First-principles data

Task: estimate the LC-ωPBE-D3(BJ)/SMD//B3LYP-D4 with no outer waters result for the aqueous half-reaction [RuF3(OH)(H2O)2] + H⁺ + e⁻ ⇌ [RuF3(H2O)3] (remark: the same calculation in ωB97M-V/SMD missed its lab check; the method's mean absolute error on like measurements is 0.44 V).
Answer: standard redox potential (vs. SHE) 0.83 V